First-principles data

Within transition-state theory on HSE06-D3(BJ)//r2SCAN+rVV10, the reaction [C2F3O2]* + Ru(tmm)(CO)3 → [C2F3O2]Ru(tmm)(CO)2* + CO (Ru(tmm)(CO)3 = tricarbonyl(trimethylenemethane)ruthenium) at a full inhibitor layer of CF3COOH (bound by CF3COOH + OH* → C2O2F3* + H2O; 3.4 per nm²) on amorphous SiO2 film surface with an areal OH density of 4.1/nm² (lateral cell area 1.45 nm², under 10 Pa of gas) (remark: not checked against measurements; one patch of a glass that a learned potential made; the slab has a lower form; with estimated vibrations) is found to have an Arrhenius activation energy for desorption of the gaseous product at 250 °C of 0.34 eV and a log10(k_des/s⁻¹) of the gaseous product at 250 °C of 11.9.